Simulation summary

the gas-phase dissociative electron attachment e⁻ + MoH2 → MoH⁻ + H was studied in r²SCAN-D4//ωB97X-D3(BJ) (remark: not checked against measurements; a ground state's spin is unsure), where its thermochemical threshold energy at 0 K equals 2.01 eV. the reaction Ru(Me-amd)(CO)* → Ru(CO)* + Me-amd* on Ru(0001) precovered with 9.8 O per nm² (1.02 nm² cell, Me-amd: N,N'-dimethylacetamidinate) was studied in rev-vdW-DF2 (remark: this method missed its lab check on clean surfaces' barriers; DFT didn't follow the whole path), where its activation barrier from the adsorbed reactant equals 1.11 eV and its reverse activation barrier from the separately adsorbed products equals 1.06 eV. Within RPBE//rev-vdW-DF2, CH3C(CH)CH2* dissociation to CH3C(CH)CH* + H* at the (110) surface of molybdenum is found to have an activation barrier from the adsorbed reactant of 0.40 eV. Within r²SCAN+rVV10, the etch step Cl2(g) → Cl (near the surface, with no covalent bond to it) + Cl (on a further Si), with none of the surface's bonds parted (the first reaction of Cl2 near the Si-Ge back bond of (*Ge)SiCl3; once the site has reacted with 2 Cl2; Ge in place of three of the site's Si neighbours) on dimer-reconstructed Si(100)-(2×1) surface with each dimer atom capped by one Cl (A = 1.18 nm² per surface cell) (remark: includes the strain of a crowded layer) is found to have a Cl-Cl distance at the transition state (a bond that the reaction breaks) of 2.55 Å and a lower bound on the transition state's imaginary frequency of 137 cm-1. a near-interface N dangling bond back-bonded to two Si for Si3N4 on polar Al0.25Ga0.75N faces (3.3 Å into the amorphous Si3N4 from interface 1, the metal face, (0001), of Al0.25Ga0.75N against Si3N4, Fermi level at the VBM of Al0.25Ga0.75N, against H2 molecules) was studied in r2SCAN (remark: one site in one model; not checked against measurements), where its formation energy from the H-passivated site (charge 0) equals 2.38 eV. O on P's site in zinc-blende AlP (F-43m) (charge +1, O relaxed off the site, no free-carrier scattering, 1e20 defects/cm³) was studied in PBEsol (partly with r²SCAN force constants) + T-matrix and Boltzmann transport (remark: the same calculation in r2SCAN missed its lab check on dopants that give free carriers; the defect's scattering is probably a little low), where its mean phonon-defect scattering rate (1 THz) equals 0.26 ns⁻¹, its mean phonon-defect scattering rate (1.5 THz) equals 1.7 ns⁻¹, its mean phonon-defect scattering rate (2 THz) equals 8.4 ns⁻¹, its mean phonon-defect scattering rate (3 THz) equals 84 ns⁻¹, its mean phonon-defect scattering rate (4 THz) equals 90 ns⁻¹ and its mean phonon-defect scattering rate (6 THz) equals 110 ns⁻¹. Ni12Y2As7 (P-6, #174) (r²SCAN geometry) was studied in PBEsol + Boltzmann transport with a constant mean free path (remark: not checked against measurements), where its transverse orbital magnetoresistance Δρ/ρ (averaged over three axes, with field times mean free path at 100 T nm) equals 2.5 %, its transverse orbital magnetoresistance Δρ/ρ (averaged over three axes, with field times mean free path at 1000 T nm) equals 81 %, its longitudinal orbital magnetoresistance Δρ/ρ (averaged over three axes, with field times mean free path at 100 T nm) equals 1.2 % and its longitudinal orbital magnetoresistance Δρ/ρ (averaged over three axes, with field times mean free path at 1000 T nm) equals 23 %. Within HISS, interstitial H in amorphous In-Ga-Zn oxide (In:Ga:Zn = 5:1:3) (168-atom sample no. 1, Fermi level at the conduction band minimum, against ½H2) (remark: a learned potential made the glass; not checked against measurements) is found to have a formation energy at the most stable site (charge +1) of -1.05 eV, a formation energy at the most stable site (charge -1, counting only the hydride at -1) of 0.27 eV and a formation energy at the most stable site (charge -1, as a hydroxyl beside two trapped electrons) of 0.40 eV. Within LAK on r²SCAN geometries, a Ga atom (bonded to 4 O at 1.84 to 1.89 Å) in amorphous InGaZnO_x (In/Ga/Zn molar ratio 1/4/1) (pristine, quenched model 1) (remark: such values missed their lab check; a learned potential made the glass) is found to have a quadrupole coupling C_Q of ⁷¹Ga of -7.3 MHz. gaseous HfCp2(NH2) (name: amidobis(cyclopentadienyl)hafnium) was studied in ωB97M-V without VV10//ωB97X-D3(BJ) (remark: not checked against measurements), where its mean static electronic polarizability equals 22.4 Å³. gaseous GaF3(NH3) was studied in PBE0-D3(BJ), where its dipole moment equals 6.48 D, its HOMO energy equals -10.45 eV, its calculated HOMO-LUMO gap equals 9.12 eV, its zero-point energy equals 119.4 kJ/mol, its standard entropy at 298 K equals 351 J/(mol K) and its harmonic wavenumber of the strongest infrared band equals 705 cm-1. An H atom (neighbours Zn at 1.62 Å (which has 3 O), Ga at 1.68 Å (4 O); nearest O at 2.46 and 2.48 Å) at interstitial H (charge -1; as H on metal; nearest metals Zn at 1.6 Å, Ga at 1.7 Å, Zn at 3.0 Å, Zn at 3.2 Å and Ga at 3.3 Å) in amorphous-phase InGaZnO4 was studied in HSE06 on r²SCAN geometries (remark: such values missed their lab check, which had only other elements; a learned potential made the glass; usually not the lowest form at this charge), where its quadrupole coupling C_Q of ²H equals 0.081 MHz and its field-gradient asymmetry η equals 0.39. Within ωB97M-V//ωB97X-D3(BJ), the gas-phase dissociation MeCH=NH → CH3CNH + H (parent molecule: ethanimine) (remark: not checked against measurements) is found to have a bond dissociation energy at 0 K of 4.04 eV. Within scalar-relativistic ωB97M-V, an isolated pair of neutral Na and Y atoms (lowest electronic state found, spin-unrestricted) (remark: unlike r2SCAN's) is found to have a net number of unpaired spins (0.6 Å apart) of 0.00, a net number of unpaired spins (1 Å apart) of 2, a net number of unpaired spins (1.1 Å apart) of 2, a net number of unpaired spins (1.2 Å apart) of 2, a net number of unpaired spins (1.3 Å apart) of 2 and a net number of unpaired spins (3 Å apart) of 2. Within r²SCAN-D4/SMD//B3LYP-D4, the aqueous reaction Si(OH)2NH(SiH2NH)2 (ring cluster model of silicon nitride) + H3O⁺ with acid hydrolysis of the Si–N bond at Si(OH)2-NH (extra explicit H2O: 3, etchant: 1 M, path: second alternative to the lowest found, mechanism: associative) (remark: this method missed its lab check; ωB97M-V's Si-N barriers are far below those from measured etch rates) is found to have a Gibbs energy barrier at 25 °C (largest rise from the reactants or any minimum reached first) of 41.1 kJ/mol. the gas-phase dissociative ionization e⁻ + Me-amd → CH3NC(CH3)NCH2⁺ + H + 2 e⁻ (parent molecule: the neutral radical of the N,N'-dimethylacetamidinato ligand) was studied in B2GP-PLYP-D3(BJ)//ωB97X-D3(BJ) (remark: not checked against measurements), where its thermochemical threshold energy at 0 K equals 9.95 eV. gaseous Ta(NEtMe) (name: (ethylmethylamido)tantalum) was studied in ωB97M-V//ωB97X-D3(BJ), where its electronic energy of the quintet relative to the triplet equals 0.54 eV. The ligand transfer O* + SO2Cl2 → O-SO2Cl* + Cl*, which hands Cl to a top Hf atom (originally bonded to 6 O) on bare monoclinic HfO2(-111) (1.31 nm² cell) was studied in RPBE//r²SCAN+rVV10 (remark: not checked against measurements; the ligand ends on another atom), where its reaction energy (from the separated reactants to the product) equals -0.80 eV and its reaction energy (from the separated reactants to the product, at the best site found) equals -1.35 eV. Within scalar-relativistic r²SCAN, an isolated pair of neutral Ca and Ge atoms (lowest electronic state found, positive if the Ge end is positive) is found to have a dipole moment (0.2 Å apart) of 0.38 D, a dipole moment (0.25 Å apart) of -0.22 D, a dipole moment (0.3 Å apart) of -2.24 D, a dipole moment (0.35 Å apart) of -3.50 D, a dipole moment (0.4 Å apart) of -4.50 D and a dipole moment (0.45 Å apart) of -1.16 D. Within r2SCAN, Li_Zr in monoclinic zirconium dioxide (P21/c, #14) (total spin moment of 0 μB in the -1 charge state and 1 μB in the -2 charge state) (remark: one charge is never the lowest (negative U); this method missed its lab check) is found to have a transition level above valence band (-1/-2) of 1.17 eV and a transition level below conduction band (-1/-2) of 2.98 eV. the Al(110) surface carrying 4.4 adsorbed sulfur atoms per nm², with no termination before adsorption (A = 0.90 nm² per surface cell) was studied in r²SCAN+rVV10 (remark: a rebuilt layer, which a real surface needn't reach; this method missed its lab check on level shifts), where its work function equals 4.26 eV and its change in work function from the unmodified surface equals 0.08 eV. NH3 on Al-terminated RuAl(100) was studied in rev-vdW-DF2 (remark: this method missed its lab check on binding energies), where its harmonic free energy of adsorption at 10 Pa (200 °C) equals 0.21 eV, its harmonic free energy of adsorption at 10 Pa (300 °C) equals 0.42 eV and its harmonic free energy of adsorption at 10 Pa (400 °C) equals 0.63 eV. Within r²SCAN + a Boltzmann size-effect model, L10 InMg (orientation-averaged, single crystal, diffuse surface scattering (p = 0)) (remark: not checked against measurements; its bulk resistivity comes from a calculation that missed its lab check) is found to have a square-wire resistivity at 295 K (5 nm wide) of 22.1 μΩ cm, a square-wire resistivity at 295 K (10 nm wide) of 13.7 μΩ cm, a square-wire resistivity at 295 K (20 nm wide) of 9.40 μΩ cm and a square-wire resistivity at 295 K (50 nm wide) of 6.86 μΩ cm. Within r2SCAN, an O atom (bonded to 1 In and 2 Ga; 3.68 Å from the defect) at an O vacancy (charge 0; the missing O was bonded to 2 In and 2 Ga; nearest metals In at 2.0 Å, In at 2.0 Å, Ga at 2.1 Å, Ga at 2.5 Å and Ga at 3.1 Å) in amorphous In-Ga-O with In:Ga = 1:5 (remark: such values missed their lab check; a learned potential made the glass) is found to have a quadrupole coupling C_Q of ¹⁷O of 5.46 MHz and a field-gradient asymmetry η of 0.58. Ti(OiPr)4 adsorbed on TiN(111), with a full layer of O in the places of the next N (intact molecule, surface coverage 0.68 nm^-2) was studied in r²SCAN+rVV10 (remark: an idealized termination; a bond of the surface opens), where its deformation energy of the surface equals 1.76 eV, its deformation energy of the adsorbate equals 0.63 eV, its interaction energy of the deformed adsorbate and surface equals -4.46 eV and its nonlocal dispersion term of the adsorption energy equals -0.84 eV. the gas-phase dissociative ionization e⁻ + Nb(NtBu)Cl → Nb(NtBu) + Cl⁺ + 2 e⁻ was studied in B2GP-PLYP-D3(BJ)//ωB97X-D3(BJ) (remark: not checked against measurements), where its thermochemical threshold energy at 0 K equals 17.70 eV. Within HISS, V_N in wurtzite aluminum nitride (P63mc, #186) (total spin moment of 0 μB in the -1 charge state and 1 μB in the -2 charge state) (remark: the spin is unsure; a lower electronic state was found; the carrier changes its orbital on the way; from an extrapolated curve; such barriers missed their lab check, and real ones can be far lower) is found to have a classical capture barrier from the configuration-coordinate curves (electron capture at charge -1) of 0.06 eV. the gas-phase ligand exchange Nb((CH3)3CN)(N(CH3)2)3 + SiH2Cl2 → Nb((CH3)3CN)(N(CH3)2)2Cl + SiH2ClN(CH3)2 was studied in transition-state theory with Eckart tunneling on r²SCAN-D4//ωB97X-D3(BJ) (remark: not checked against measurements; overstated, as the saddle lies below the reactants), where its log10 of the rate constant in cm³ molecule⁻¹ s⁻¹ (100 °C, high-pressure limit) equals -17.2, its log10 of the rate constant in cm³ molecule⁻¹ s⁻¹ (200 °C, high-pressure limit) equals -17.0, its log10 of the rate constant in cm³ molecule⁻¹ s⁻¹ (300 °C, high-pressure limit) equals -16.8 and its log10 of the rate constant in cm³ molecule⁻¹ s⁻¹ (400 °C, high-pressure limit) equals -16.7. the gas-phase dissociation HfMeF3 → HfF3 + CH3 was studied in r²SCAN-D4//ωB97X-D3(BJ) (remark: not checked against measurements), where its bond dissociation energy at 0 K equals 3.24 eV. gaseous GaCl3(PMe3)⁻ (doublet, anion of: trichloro(trimethylphosphine)gallium) was studied in ωB97X-D3(BJ), where its Ga-Cl distance (center to ligand) equals 2.412 Å, its Ga-P distance equals 2.449 Å, its Cl-Ga-Cl angle equals 119 degrees and its Cl-Ga-P angle equals 84 degrees. Within ωB97X-D3(BJ), the gas-phase ligand exchange MoH2Cp2 + AlH3 → MoH3Cp + AlH2Cp is found to have a reaction entropy at 298 K and 1 bar of 86.2 J/(mol K) and a zero-point contribution to the reaction enthalpy of -9.8 kJ/mol. The removal of one surface atom as IrBr2(g) on Ir(111) surface carrying 15.7 adsorbed bromine atoms per nm², with no termination before adsorption (A = 0.76 nm² per surface cell) was studied in RPBE//r²SCAN+rVV10 (remark: not checked against measurements; a rebuilt layer, which a real surface needn't reach; an upper bound), where its removal energy (at the easiest site found, with any ligands taken from the surface) equals 1.87 eV.